Q: What does r²SCAN+rVV10 with HSE06 band edges give for Bi at the In position in InAs (indium arsenide) (at the chemical-potential limit giving the lowest formation energy, Δμ(Bi) = 0 eV, Δμ(In) = -0.64 eV (elemental references)) (remark: a lower state may be missing; not checked against measurements)?
A: The E_form at the VBM (q = +2) is 0.60 eV, the E_form at the VBM (q = +1) is 0.66 eV and the midgap formation energy is 0.87 eV.

Task: estimate the ωB97M-V//r²SCAN+rVV10 result for MoO2Cl2 adsorbed on a bare GaAs(110) slab (molecularly adsorbed at 0.74 per nm²) (remark: the same calculation in r2SCAN+rVV10 missed its lab check).
Answer: adsorption energy, negative when adsorption is favourable -1.26 eV

Task: estimate the rev-vdW-DF2 result for C adatom on the Ru(0001) surface with an initial O areal density of 9.8 nm⁻² (surface cell area 1.02 nm²).
Answer: shortest interfacial C–Ru bond, adsorbate C to surface Ru 1.85 Å

Q: What does LAK on r²SCAN geometries give for an O atom (bonded to 2 In and 1 Ga; 3.97 Å from the defect) at interstitial H (charge +1; as a hydroxyl; nearest metals Zn at 2.4 Å, In at 2.7 Å, Zn at 2.9 Å, Ga at 3.0 Å and Zn at 3.0 Å) in a-InGaZnO4 (cooling rate 3 K/ps) (remark: such values missed their lab check; a learned potential made the glass; includes a lasting rearrangement of the glass)?
A: The ¹⁷O C_Q is 4.88 MHz.

Task: estimate the r²SCAN+rVV10 result for one H2 molecule in hydrogen-free a-SiOC containing 9 at.% carbon (Si42C10O64 cell) (at one cell's lowest site, centred 3 Å from the nearest atom of the undisturbed glass, closest contacts H to O 2.71 Å and H to O 2.80 Å, at rest) (remark: the glass is a bond-switching model).
Answer: ω_harm of the guest (highest mode, fixed host) 4360 cm^-1, harmonic vibrational frequency of the guest's 2nd highest mode with the glass atoms frozen 300 cm^-1, 3rd highest harmonic frequency of the guest (host atoms fixed) 260 cm^-1, 4th highest harmonic vibrational wavenumber of the guest in the rigid glass 200 cm^-1 and 5th highest harmonic vibrational wavenumber of the guest in the rigid glass 180 cm^-1

Q: What does r²SCAN give for an In atom (bonded to 5 O and 1 H; to 5 O without the defect; 1.95 Å from the defect) at interstitial H (charge -1; as H on metal; nearest metals Zn at 1.7 Å, In at 2.0 Å, Ga at 2.5 Å, Zn at 3.0 Å and In at 3.1 Å) in amorphous indium gallium zinc oxide with an atomic ratio of In:Ga:Zn = 4:2:3 (remark: such values missed their lab check, which had only other elements; a learned potential made the glass; usually not the lowest form at this charge; includes a lasting rearrangement of the glass)?
A: The ¹¹⁵In quadrupolar coupling constant C_Q is 280 MHz and the asymmetry parameter η of the electric field gradient tensor is 0.52.

Q: What does r²SCAN+rVV10 give for CH2 on the hydroxylated (001) facet of anatase-phase TiO2 carrying 4.7 terminal OH groups per nm² (molecularly adsorbed at 0.78 per nm²) (remark: the real surface's reconstruction is left out; at best metastable, as a reacted form is lower in r2SCAN+rVV10)?
A: The surface deformation energy is 0.85 eV, the E_def(adsorbate) is 0.15 eV, the interaction term of the adsorption energy, with adsorbate and surface in their deformed geometries is -3.36 eV, the non-local dispersion part of the adsorption energy is -0.13 eV, the ΔZPE_ads is 0.25 eV and the highest-frequency harmonic mode of the adsorbate is 3145 cm^-1.

Q: What does ωB97M-V//ωB97X-D3(BJ) give for the gas-phase dissociative electron attachment e⁻ + WCl4 → WCl3 + Cl⁻ (remark: not checked against measurements)?
A: The thermochemical reaction threshold ΔE(0 K) is 0.21 eV.

Task: estimate the ωB97M-V//PBE0-D3(BJ) result for the gas-phase reaction MoH(NMe2)3 → Mo(NMe2)2 + HNMe2 (remark: not checked against measurements; the saddle lies below the separated products; a ground state's spin is unsure; the products need a change of spin).
Answer: ΔH‡ (298 K), one step 170.7 kJ/mol, Gibbs free energy of activation at 298 K and 1 bar (one step) 172 kJ/mol, Gibbs free energy of activation at 500 K and 1 bar (one step) 174 kJ/mol and Gibbs free energy of activation at 700 K and 1 bar (one step) 176 kJ/mol

Task: estimate the r²SCAN + T-matrix and Boltzmann transport result for N at the O position in monoclinic gallium oxide (neutral defect with 1 unpaired electron on the three-coordinate oxygen site (two bonds to tetrahedral gallium), at 1×10²⁰ cm⁻³) (remark: this method missed its lab check; leaves out scattering by the defect's spin or reorientation).
Answer: avg. phonon-defect scattering rate (ΔM only, f = 1.5 THz) 0.00029 ns⁻¹, avg. phonon-defect scattering rate (ΔM only, f = 2 THz) 0.0010 ns⁻¹, avg. phonon-defect scattering rate (ΔM only, f = 3 THz) 0.0050 ns⁻¹, avg. phonon-defect scattering rate (ΔM only, f = 4 THz) 0.019 ns⁻¹ and avg. phonon-defect scattering rate (ΔM only, f = 6 THz) 0.92 ns⁻¹

Q: What does HISS give for amorphous gallium zinc oxide (1:5 Ga:Zn) with one O replaced by F (O site initially coordinated by four Zn (1.93, 1.95, 1.95, 2.02 Å), Fermi level at the CBM, chemical potentials from ½F2 and ½O2) (remark: a learned potential made the glass; not checked against measurements; one site in one model; the ion has left its site, so it's more like an interstitial near a neutral vacancy)?
A: The formation energy of the defect in the -1 charge state is 0.09 eV.

Task: estimate the CCSD(T)//ωB97X-D3(BJ) result for the gas-phase dissociative ionization e⁻ + CHF=CF → CHF + CF⁺ + 2 e⁻ (parent molecule: 1,2-difluorovinyl radical) (remark: not checked against measurements).
Answer: thermochemical reaction threshold ΔE(0 K) 13.42 eV

Q: What does LAK on r²SCAN geometries give for an O atom (bonded to 2 In and 1 Ga; 2.72 Å from the defect) at interstitial H (charge -1; as H on metal; nearest metals In at 1.8 Å, Ga at 2.1 Å, Ga at 3.1 Å, Ga at 3.4 Å and Ga at 3.7 Å) in amorphous indium gallium oxide with an atomic In:Ga ratio of 1:2 (remark: such values missed their lab check; a learned potential made the glass; usually not the lowest form at this charge)?
A: The ¹⁷O C_Q is 6.42 MHz.

Q: What does r²SCAN+rVV10 give for the band of the C-H stretch of CH2 bonded to C and N (the 2nd highest in wavenumber of 3 such; one mode per cell) at the reacting site after the step N-H* + Hf(NEtMe)4 → N-Hf(NEtMe)3* + HNEtMe on NH2/H-terminated AlN(10-10) (one NH2 on each surface Al, one H on each surface N) (cell area 0.9 nm²) (remark: not checked against measurements; noisy force constants; the product may have lower forms)?
A: The I_IR per cell (E ⊥ surface) is 21 km/mol.

Q: What does r²SCAN+rVV10 give for polar orthorhombic HfO2 (space group 29) with cation-site Ba at 9.38% and compensating O vacancies on 4.69% of the O sublattice (fully relaxed Hf29Ba3O61 supercell, one special quasi-random structure) (remark: a more distorted form of the stress-free polar phase is lower)?
A: The average Bader charge of Ba is 1.52 e, the average Bader charge of Hf is 2.71 e and the average Bader charge of O is -1.36 e.

Q: What does LAK on r²SCAN geometries give for an O atom (bonded to 1 Ga and 2 Zn; 2.84 Å from the defect) at an O vacancy holding one H (charge +1; as H on metal; the missing O was bonded to 2 Ga and 1 Zn; nearest metals Ga at 1.8 Å, Zn at 1.9 Å, Zn at 2.5 Å, Ga at 3.2 Å and Zn at 3.6 Å) in amorphous gallium zinc oxide with an atomic Ga:Zn ratio of 1:2 (remark: such values missed their lab check; a learned potential made the glass; includes a lasting rearrangement of the glass)?
A: The ¹⁷O C_Q is 5.06 MHz.

Task: estimate the PBE0-D3(BJ)//ωB97X-D3(BJ) result for gaseous SiH2(OtBu) (name: (tert-butoxo)dihydridosilicon) (remark: not checked against measurements).
Answer: vertical ionisation energy (VIE) 7.77 eV, adiabatic ionization energy (AIE) 6.75 eV, EA_vert 0.39 eV, adiabatic electron affinity EA_ad 1.13 eV and vertical detachment energy (VDE) of the anion 1.80 eV

Q: What does rev-vdW-DF2 give for the reaction CH2CHCH2* + O* → CH2CCH2* + OH* on Cu(111)?
A: The C–H distance in the transition state, breaking bond is 1.48 Å, the transition-state H–O distance for the bond being formed is 1.22 Å, the magnitude of the imaginary frequency at the transition state in the rigid-slab approximation is 1441 cm^-1, the net charge on the adsorbate at the saddle point (Bader partitioning) is -1.11 e and the ΔZPE‡ (forward) is -0.17 eV.

Task: estimate the ωB97X-D3(BJ) (ωB97X-V for some structures) result for the homogeneous gas-phase silylation step MoCl5 + SiH2Cl2 → Mo(SiHCl2)Cl4 + HCl.
Answer: Δ‡S at 298 K and 1 bar (doublet PES, referenced to separated reactants) -174.0 J/(mol K) and change in zero-point energy on going from the free reactants to the doublet transition state -5.0 kJ/mol

Q: What does HSE06 + a hydrogenic model with r²SCAN's band mass give for Si at the Ga position in GaN (gallium nitride) (remark: the host's gap may be too narrow; this method missed its lab check)?
A: The (+1/0) thermodynamic transition level above the valence band edge is 3.19 eV and the (+1/0) thermodynamic transition level below the conduction band edge is 0.03 eV.
Experiment gives GaN (P63mc) a defect level below the conduction band of 0.017 eV (for Si, donor on Ga site, at donor concentration 3e17 cm-3). Experiment gives GaN (wurtzite, P63mc) a defect level below the conduction band of 0.02 eV (for Si, donor, minimum ionisation energy).

Q: What does r²SCAN give for the C11b WSi2 grain boundary (asymmetric, 59°, planes (-9 3 4)/(7 -1 -16)) (remark: not checked against measurements; a lower structure may exist)?
A: The interfacial energy of the grain boundary is 2.42 J m⁻².

Q: What does r²SCAN+rVV10 give for MoCl5 adsorbed on a full inhibitor layer of pyridine (bound by pyridine → C5H4N* + ½ H2; 4.7 per nm²) on bare W(110) surface (1.48 nm² supercell) (remark: the adsorbed precursor is ionized, so this holds only at about one per cell)?
A: The shortest chlorine–hydrogen distance, from the molecule to an inhibitor is 2.54 Å, the elevation of the precursor's Mo above the highest non-hydrogen atom of the undisturbed layer is 2.8 Å and the Bader charge of the adsorbate is -0.89 e.

Q: What does rev-vdW-DF2 on r²SCAN+rVV10 geometries give for the reaction Si-O + HCl → Si-Cl + H-O of one molecule with one Si-O bond in OSG (SiCOH) with one methyl group per three Si atoms (modeled as Si30C10O55H30) (one site chosen for a low-lying TS, d(Si–O) = 1.62 Å, ∠Si–O–Si = 122°, 4 O on the attacked Si, 2 Si on the leaving O) (remark: the same calculation in r2SCAN+rVV10 missed its lab check on reaction energies; the glass is a bond-switching model)?
A: The energy of reaction from the separated gas molecule and glass, negative when energetically favored is 0.29 eV.

Task: estimate the RPBE//rev-vdW-DF2 result for SiH4* + F* → SiH3* + HF* over Mo(110) at an F precoverage of 10.7 per nm² (surface cell area 1.12 nm²) (remark: not checked against measurements; the layer rearranges into a higher form than its reference, and a lower one may exist; an adsorbed state may be short-lived; it may split as it lands; the layer has a lower arrangement that the search missed).
Answer: ΔE of reaction with adsorbates at infinite separation -0.05 eV

Task: estimate the ωB97M-V//ωB97X-D3(BJ) result for the gas-phase fragmentation of the loose ion–neutral complex CHFBr2⁻ to H⁻ + CFBr2 (remark: not checked against measurements).
Answer: energy change on dissociation at 0 K 4.37 eV

Task: estimate the HISS result for a Ge dangling bond bonded to two Si atoms and one Ge atom near the interface between SiO2 and fully relaxed Si0.75Ge0.25(001) (0.9 Å into the Si0.75Ge0.25 from interface 1, Fermi level at the VBM of Si0.75Ge0.25, against H2 molecules) (remark: one site in one model; not checked against measurements).
Answer: defect formation energy from the H-passivated site, charge state +1 1.24 eV, defect formation energy from the H-passivated site, charge state 0 1.07 eV and defect formation energy from the H-passivated site, charge state -1 1.86 eV

Q: What does PBEsol give for Ni at the Al position in Ru2Al3 (I4/mmm) (Al site, Wyckoff 4e) (remark: not checked against measurements; it's magnetic in only some functionals)?
A: The formation energy relative to the most stable Ni site in the extreme Ru-rich limit, where a native defect has zero formation energy is 0.00 eV, the formation energy relative to the most stable Ni site in the extreme Al-rich limit, where a native defect has zero formation energy is 2.71 eV and the formation energy relative to the most stable Ni site, at the midpoint of the chemical potential range is 0.89 eV.

Q: What does r²SCAN+rVV10 give for a 4-atom Mn cluster on monolayer h-BN (lowest form found, unreacted with the surface) (remark: this method missed its lab check)?
A: The −E_form per atom of the adsorbed cluster, relative to isolated adatoms (positive = stable) is 1.02 eV, the energy to remove one atom from the cluster as an isolated adatom is 2.01 eV, the E_b/n relative to isolated gas-phase atoms (positive = bound) is 1.18 eV and the fragmentation energy into adsorbed clusters of 2 and 2 atoms is 2.63 eV.

Q: What does RPBE-D3//r²SCAN+rVV10 give for EtCOOH adsorbed on β-Si3N4(0001) with 6.0 F and 6.0 NH per nm² (molecularly adsorbed at 0.67 per nm²) (remark: not checked against measurements)?
A: The adsorption energy, negative when adsorption is favourable is -0.64 eV.

Task: estimate the ωB97X-D3(BJ) result for an intermediate formed when MoF6 undergoes gas-phase ligand exchange with AlI3 to yield MoF5I and AlFI2 (singlet state, old and new bonds both present).
Answer: S_rel (298 K, 1 bar, separated reactants as zero) -163.7 J/(mol K) and total Hirshfeld charge of the reactant 1 fragment -0.05 e

Task: estimate the r²SCAN+rVV10 result for the reaction Ta(NMe2)5 → Ta(NMe2)4* + NMe2* (with one of the surface's OH pulled off it and onto the Ta, so that the unit has no bond to the surface; Ta(NMe2)5 = pentakis(dimethylamido)tantalum) on a-HfO2 with a surface OH coverage of 6.7 per nm² (1.19 nm² supercell) (remark: one patch of a glass that a learned potential made).
Answer: Bader charge of the reacting Hf atom at the transition state 2.71 e, Bader charge of the reacting O atom at the transition state -1.31 e, Bader charge of the reacting Ta atom at the transition state 2.68 e and Bader charge of the reacting N atom at the transition state -1.20 e

Task: estimate the ωB97X-D3(BJ) result for the homogeneous gas-phase silylation step AlF3 + SiH2Cl2 → Al(SiHCl2)F2 + HF.
Answer: ΔS_rxn at 298 K and 1 bar 1.5 J/(mol K) and zero-point vibrational energy contribution to the heat of reaction -2.1 kJ/mol